Simulation summary

| Formula | Symmetry | Method | Result |
|---|---|---|---|
| rhombohedral In₃Te₂ (indium telluride) | R3̄m | Eliashberg theory (on r2SCAN's linear response, with PBEsol's spin-orbit correction) | Sommerfeld coefficient γ in r2SCAN, with any correction for spin-orbit coupling 5.54 mJ/(mol K²); superconducting temperature by anisotropic Eliashberg theory in r2SCAN, with any correction for spin-orbit coupling 0.7 K; electron-phonon coupling λ 0.504; superconducting temperature by isotropic Eliashberg theory in r2SCAN, with any correction for spin-orbit coupling 0.7 K; London penetration depth without defects in r2SCAN, with any correction for spin-orbit coupling 56 nm; coherence length without defects in r2SCAN, with any correction for spin-orbit coupling 1172 nm |
| In4AsSe3 | I4/mmm | r2SCAN with the coupling to phonons | Sommerfeld coefficient γ in r2SCAN, with any correction for spin-orbit coupling 10.72 mJ/(mol K²) |